Formula, Symmetry, Method, Mixing energy relative to AlN and InN in the Fm-3m structure [meV/atom]
AlInN2, P4/mmm, DFT (PBEsol), 275.8